Simulation summary

PbS(111)/Ba₂ZnBi₂(011) interface by r2SCAN+rVV10 with HSE06 band edges -> valence-band offset (film minus the substrate) -0.713 eV, conduction-band offset (film minus the substrate) -0.301 eV
R-3m Y2C(0001) on Pmn21 Cu2CdSiS4(010) by r2SCAN+rVV10 with HSE06 band edges (remark: this method failed a lab check: a barrier's change between two metals on one substrate) -> electron barrier height 0.669 eV, hole barrier height 1.69 eV